{"compound": "In0.1875Al0.5625Ga0.25As/In0.6875Al0.3125P on In0.6875Al0.3125P(001)", "method": "HSE06 + SOC", "conduction band offset (In0.6875Al0.3125P relative to In0.1875Al0.5625Ga0.25As) [eV]": -0.016, "valence band offset (In0.1875Al0.5625Ga0.25As relative to In0.6875Al0.3125P) [eV]": 0.327, "calculated energy gap of In0.1875Al0.5625Ga0.25As [eV]": 1.790, "calculated energy gap of In0.6875Al0.3125P [eV]": 2.101}
{"compound": "tetragonal ZrH2(101)/rhombohedral Ga7Te10(01-12) stack", "method": "r2SCAN+rVV10", "remark": "this method failed a lab check: work of separation", "work of separation (WoS) [J/m2]": 1.19}
{"compound": "W(110)/CoSi(110) (FeSi structure)", "method": "r2SCAN+rVV10", "interfacial cleavage energy [J/m2]": 4.37, "W_ad (capped at 2γ_metal) [J/m2]": 4.37, "contact angle θ [°]": 83, "separation between the metal and substrate slabs [angstrom]": 1.79}
{"compound": "amorphous Al2O3 with a crystalline Pd3Pt metal gate, with 7 interfacial O atoms per nm²", "method": "r2SCAN", "remark": "a learned potential made the glass", "work function of the separated electrode [eV]": 6.216, "work per unit area to separate the interface without relaxation [J/m2]": 1.634}
{"compound": "interface between ZrIr2 and CdS(000-1)", "method": "r2SCAN", "interfacial energy [J/m2]": -0.05}
{"compound": "orthorhombic TaNi3(100) contact on rhombohedral InGaZnO4(11-20)", "method": "r2SCAN+rVV10 with HSE06 band edges", "remark": "this method failed a lab check: a barrier's change between two metals on one substrate", "n-type SBH [eV]": -0.02, "p-type SBH [eV]": 3.01}
{"compound": "cubic HfW2(100)/orthorhombic BaCO3(101) stack", "method": "r2SCAN+rVV10", "remark": "this method failed a lab check: work of separation", "work of separation (WoS) [J/m2]": 1.16}
{"compound": "GaAs0.1875Sb0.8125/In0.8125Al0.1875As heterojunction, coherently strained to (001)-oriented InAs0.875P0.125", "method": "HSE06 + SOC", "conduction band offset (In0.8125Al0.1875As relative to GaAs0.1875Sb0.8125) [eV]": -0.446, "valence band offset (GaAs0.1875Sb0.8125 relative to In0.8125Al0.1875As) [eV]": 0.603, "calculated energy gap of GaAs0.1875Sb0.8125 [eV]": 0.474, "calculated energy gap of In0.8125Al0.1875As [eV]": 0.631}